* rhombohedral Rh4Cu (space group R-3m, #166): r²SCAN unit-cell parameter a 2.677 angstrom, c-axis lattice parameter 32.31 angstrom, calculated density 11.80 g/cc, mean nearest-neighbour distance 2.639 angstrom, min. internuclear distance 2.613 angstrom
* tetragonal ZrVSb(001) surface (space group I4/mmm, #139), 14.3 Å film: HSE06 DOS near EF (about ±0.2 eV) 0.543 states/eV per atom